First-principles data

Q: What does rev-vdW-DF2 give for the band of the O-H stretch of weakly hydrogen-bonded OH bonded to Si (the lower in wavenumber of 2 such; 2 modes per cell) at the reacting site before the step O-H* + Mo(NMe2)4 → O-Mo(NMe2)3* + HNMe2 on Q³ α-cristobalite SiO<sub>2</sub>(101) surface (4.9 SiOH nm⁻²) (lateral cell size 1.6 nm²) (remark: such values missed their lab check in r2SCAN+rVV10)?
A: The harmonic wavenumber (intensity-weighted mean) is 3539 cm-1.

Q: What does HSE06 at r2SCAN's lattice give for Al<sub>Ge</sub>–P<sub>Ge</sub> in alpha-quartz germanium dioxide (charge 0, C1 symmetry, local vibrational mode: the 3rd highest of 12, mainly a stretch of O-P) (remark: its lab check passed, but had no case like this)?
A: The harmonic wavenumber is 1078 cm-1.

Q: What does rev-vdW-DF2 give for the band of the antisymmetric Ru-N stretch of N bonded to two C and two Ru (mixed with the skeletal bend at N bonded to two C and two Ru; one mode per cell) at the reacting site after the step NMe2* → MeN=CH2* + H* (earlier: NMe2 is adsorbed alone) on pristine Ru(0001) slab (lateral cell size 1.0 nm²) (remark: such values missed their lab check in r2SCAN+rVV10; the product may have lower forms)?
A: The harmonic wavenumber is 380 cm-1.

Task: estimate the rev-vdW-DF2 result for the band of the symmetric Mo-Cl stretch of Cl bonded to three Mo (mixed with the symmetric W-Cl stretch of Cl bonded to Mo and W; one mode per cell) at the reacting site after the step WCl5 → WCl4* + Cl* on pristine Mo(110) slab (lateral cell size 1.1 nm²) (remark: such values missed their lab check in r2SCAN+rVV10; the product may have lower forms).
Answer: harmonic wavenumber 297 cm-1

Task: estimate the DFT (PBEsol) result for the band of the O-H stretch of OH bonded to Hf and Ru (one mode per cell) at the reacting site after the step O-H* + Ru(EtCp)(dmpd) → O-Ru(EtCp)* + Hdmpd (dmpd = 2,4-dimethylpentadienyl) on hydroxylated m-HfO<sub>2</sub>(-111) surface (OH coverage: 2.3 nm⁻² terminal, 2.3 nm⁻² bridging) (lateral cell size 1.3 nm²) (remark: such values missed their lab check in r2SCAN+rVV10; the product may have lower forms).
Answer: harmonic wavenumber 3718 cm-1

Task: estimate the DFT (PBEsol) result for the band of the in-plane vibration of H bonded to three Rh (the higher in wavenumber of 2 such; 5 modes per cell) at the reacting site before the step SiH3* → SiH2* + H* (earlier: SiH4 dissociates at its bond to H) on pristine Rh(111) slab (lateral cell size 1.0 nm²) (remark: such values missed their lab check in r2SCAN+rVV10; two H had left the Si atom beforehand, which the equation doesn't show).
Answer: harmonic wavenumber (intensity-weighted mean) 779 cm-1

Q: What does r2SCAN+rVV10 give for the band of the N-H stretch of hydrogen-bonded NH bonded to two Si (the lower in wavenumber of 2 such; one mode per cell) at the reacting site after the step N-H* + SiCl4 → N-SiCl3* + HCl on β-Si<sub>3</sub>N<sub>4</sub>(0001) with surface densities of 6.0 nm⁻² for NH<sub>2</sub> and 6.0 nm⁻² for NH (lateral cell size 1.5 nm²) (remark: such values missed their lab check in r2SCAN+rVV10; the product may have lower forms)?
A: The harmonic wavenumber is 2987 cm-1 and the harmonic wavenumber with D in place of H is 2186 cm-1.

Q: What does RPBE at r2SCAN's lattice give for Zr<sub>Sc</sub>–H<sub>i</sub> in cubic scandium oxide (charge 0, C1 symmetry, local vibrational mode: the 2nd highest of 3)?
A: The harmonic wavenumber (80-site cell, one k-point) is 1294 cm-1.